Simulation summary

[r2SCAN] ZrNiAl3 in Pnma, #62: bare conduction-electron plasma energy Ep = 3.14 eV, unscreened plasma energy (minimum over polarisation directions) = 2.17 eV, lowest plasmon excitation energy = 16.65 eV, solar absorptance at zero transmittance = 46 %, VLT (10 nm film) = 22 %, energy width ΔE of the hyperbolic window = 0.00 eV
[r2SCAN] TiFeCo2 in P4/mmm, #123: bare conduction-electron plasma energy Ep = 4.44 eV, unscreened plasma energy (minimum over polarisation directions) = 3.91 eV, lowest plasmon excitation energy = 15.77 eV, solar absorptance at zero transmittance = 46 %, VLT (10 nm film) = 15 %, energy width ΔE of the hyperbolic window = 0.00 eV
[r2SCAN] V6W5Mo in Immm, #71: bare conduction-electron plasma energy Ep = 7.33 eV, unscreened plasma energy (minimum over polarisation directions) = 7.14 eV, lowest plasmon excitation energy = 11.83 eV, solar absorptance at zero transmittance = 35 %, VLT (10 nm film) = 17 %, energy width ΔE of the hyperbolic window = 0.00 eV
[r2SCAN] ScPdCuSn in F-43m: bare conduction-electron plasma energy Ep = 4.25 eV, lowest plasmon excitation energy = 13.39 eV, −ε1/ε2 at 633 nm = 0.39, solar absorptance at zero transmittance = 48 %, VLT (10 nm film) = 30 %, mean imaginary dielectric constant ε₂ due to interband transitions at wavelengths of 800 to 2500 nm = 15
[r2SCAN] ordered TiFeCoIn0.5Al0.5 in P-4m2, #115: bare conduction-electron plasma energy Ep = 2.17 eV, unscreened plasma energy (minimum over polarisation directions) = 1.30 eV, lowest plasmon excitation energy = 15.33 eV, solar absorptance at zero transmittance = 45 %, VLT (10 nm film) = 21 %, energy width ΔE of the hyperbolic window = 0.00 eV
[r2SCAN] PrOs2 in P63/mmc, #194: bare conduction-electron plasma energy Ep = 3.89 eV, unscreened plasma energy (minimum over polarisation directions) = 3.76 eV, lowest plasmon excitation energy = 14.77 eV, −ε1/ε2 at 633 nm = 0.13, solar absorptance at zero transmittance = 36 %, VLT (10 nm film) = 15 %
[r2SCAN] TiNbGa in P63/mmc, #194: bare conduction-electron plasma energy Ep = 3.40 eV, unscreened plasma energy (minimum over polarisation directions) = 2.91 eV, lowest plasmon excitation energy = 18.39 eV, solar absorptance at zero transmittance = 42 %, VLT (10 nm film) = 17 %, energy width ΔE of the hyperbolic window = 0.00 eV
[r2SCAN] YbNi2H6 in P6/mmm: bare conduction-electron plasma energy Ep = 2.34 eV, lowest plasmon excitation energy = 1.75 eV, width of the transparency window above the plasmon = 0.00 eV, solar absorptance at zero transmittance = 60 %, VLT (10 nm film) = 66 %, mean imaginary dielectric constant ε₂ due to interband transitions at wavelengths of 800 to 2500 nm = 11
[r2SCAN] Li4Rh2TlIn in P-4m2: bare conduction-electron plasma energy Ep = 5.91 eV, unscreened plasma energy (minimum over polarisation directions) = 5.84 eV, lowest plasmon excitation energy = 11.73 eV, −ε1/ε2 at 633 nm = 0.88, solar absorptance at zero transmittance = 30 %, VLT (10 nm film) = 37 %
[r2SCAN] HfTaGe in Pnma, #62: bare conduction-electron plasma energy Ep = 3.28 eV, unscreened plasma energy (minimum over polarisation directions) = 2.58 eV, lowest plasmon excitation energy = 19.53 eV, solar absorptance at zero transmittance = 47 %, VLT (10 nm film) = 24 %, energy width ΔE of the hyperbolic window = 0.00 eV
[r2SCAN] Mg8NiPt2 in C2/m: bare conduction-electron plasma energy Ep = 5.62 eV, unscreened plasma energy (minimum over polarisation directions) = 4.93 eV, lowest plasmon excitation energy = 12.49 eV, −ε1/ε2 at 633 nm = 0.81, solar absorptance at zero transmittance = 26 %, VLT (10 nm film) = 26 %
[r2SCAN] ZnIn2 in Fm-3m, #225: bare conduction-electron plasma energy Ep = 8.59 eV, lowest plasmon excitation energy = 11.20 eV, −ε1/ε2 at 633 nm = 1.9, solar absorptance at zero transmittance = 18 %, VLT (10 nm film) = 18 %, mean imaginary dielectric constant ε₂ due to interband transitions at wavelengths of 800 to 2500 nm = 40
[r2SCAN] Zr6Pd7Ga16 in Fm-3m, #225: bare conduction-electron plasma energy Ep = 2.76 eV, lowest plasmon excitation energy = 15.69 eV, solar absorptance at zero transmittance = 43 %, VLT (10 nm film) = 18 %, mean imaginary dielectric constant ε₂ due to interband transitions at wavelengths of 800 to 2500 nm = 33
[r2SCAN] Ni5RhZn6 in Cmmm, #65: bare conduction-electron plasma energy Ep = 5.02 eV, unscreened plasma energy (minimum over polarisation directions) = 4.91 eV, lowest plasmon excitation energy = 14.00 eV, −ε1/ε2 at 633 nm = 0.39, solar absorptance at zero transmittance = 38 %, VLT (10 nm film) = 30 %
[r2SCAN] TaPdZn2 in P4/mmm: bare conduction-electron plasma energy Ep = 5.39 eV, unscreened plasma energy (minimum over polarisation directions) = 5.27 eV, lowest plasmon excitation energy = 17.03 eV, −ε1/ε2 at 633 nm = 0.44, solar absorptance at zero transmittance = 39 %, VLT (10 nm film) = 35 %
[r2SCAN] TiMn2Al5 in I4/mmm, #139: bare conduction-electron plasma energy Ep = 2.92 eV, unscreened plasma energy (minimum over polarisation directions) = 1.94 eV, lowest plasmon excitation energy = 17.34 eV, solar absorptance at zero transmittance = 44 %, VLT (10 nm film) = 19 %, energy width ΔE of the hyperbolic window = 0.00 eV
[r2SCAN] ZrFeCoSi2 in I-4m2, #119: bare conduction-electron plasma energy Ep = 4.06 eV, unscreened plasma energy (minimum over polarisation directions) = 3.54 eV, lowest plasmon excitation energy = 19.53 eV, solar absorptance at zero transmittance = 48 %, VLT (10 nm film) = 34 %, energy width ΔE of the hyperbolic window = 0.00 eV
[r2SCAN] Zr5Sn3S in P63/mcm: bare conduction-electron plasma energy Ep = 2.52 eV, unscreened plasma energy (minimum over polarisation directions) = 2.06 eV, lowest plasmon excitation energy = 16.95 eV, solar absorptance at zero transmittance = 49 %, VLT (10 nm film) = 27 %, energy width ΔE of the hyperbolic window = 0.00 eV
[r2SCAN] Ta4ZnAlC2 in P-6m2: bare conduction-electron plasma energy Ep = 3.78 eV, unscreened plasma energy (minimum over polarisation directions) = 2.75 eV, lowest plasmon excitation energy = 19.62 eV, −ε1/ε2 at 633 nm = 0.10, solar absorptance at zero transmittance = 46 %, VLT (10 nm film) = 32 %
[r2SCAN] Ca2AgAl in P21/m, #11: bare conduction-electron plasma energy Ep = 3.85 eV, unscreened plasma energy (minimum over polarisation directions) = 2.40 eV, lowest plasmon excitation energy = 3.78 eV, width of the transparency window above the plasmon = 0.00 eV, −ε1/ε2 at 633 nm = 1.1, solar absorptance at zero transmittance = 28 %
[r2SCAN] Ti5Al2C2N in R-3m, #166: bare conduction-electron plasma energy Ep = 3.02 eV, unscreened plasma energy (minimum over polarisation directions) = 1.96 eV, lowest plasmon excitation energy = 16.83 eV, solar absorptance at zero transmittance = 48 %, VLT (10 nm film) = 24 %, energy width ΔE of the hyperbolic window = 0.00 eV
[r²SCAN+rVV10] Sr2Pd3Bi4 in Fmmm, #69: bare conduction-electron plasma energy Ep = 2.93 eV, unscreened plasma energy (minimum over polarisation directions) = 2.69 eV, lowest plasmon excitation energy = 11.11 eV, solar absorptance at zero transmittance = 47 %, VLT (10 nm film) = 28 %, energy width ΔE of the hyperbolic window = 0.00 eV
[r2SCAN] PtCu2Au6 in C2/m, #12: bare conduction-electron plasma energy Ep = 7.03 eV, unscreened plasma energy (minimum over polarisation directions) = 6.66 eV, −ε1/ε2 at 633 nm = 0.69, solar absorptance at zero transmittance = 29 %, VLT (10 nm film) = 34 %, energy width ΔE of the hyperbolic window = 0.00 eV
[r²SCAN+rVV10] Ba5Zn3 in P4/mmm, #123: bare conduction-electron plasma energy Ep = 3.37 eV, unscreened plasma energy (minimum over polarisation directions) = 2.60 eV, lowest plasmon excitation energy = 7.65 eV, −ε1/ε2 at 633 nm = 0.56, solar absorptance at zero transmittance = 41 %, VLT (10 nm film) = 39 %